Calculated properties

Within DFT-PBE, Sc3SnC in Pm-3m is found to have a lowest optical phonon at the zone centre (negative if imaginary) of 142.2 cm⁻¹. Within DFT-PBEsol, a sheet of GeS2 (+0.8% biaxial strain in its plane) is found to have a lowest optical phonon at the zone centre (negative if imaginary) of 120.8 cm⁻¹. BaSrTi2O6 in Pmm2 was studied in DFT-PBEsol, where its lowest optical phonon at the zone centre (negative if imaginary) equals 29.35 cm⁻¹, its mean electronic relative permittivity equals 6.160 and its long-wavelength refractive index (mean over directions) equals 2.482. In experiments on Ba0.5Sr0.5TiO3 (alloy, Pm-3m), the electronic permittivity is 5.37 (298 K, square of refractive index, film deposited at 0% OMR, refractive index squared) and the refractive index is 2.37 (film, at 600 nm, 298 K). InAlZnO4 in R3m was studied in DFT-PBE, where its lowest optical phonon at the zone centre (negative if imaginary) equals 92.23 cm⁻¹.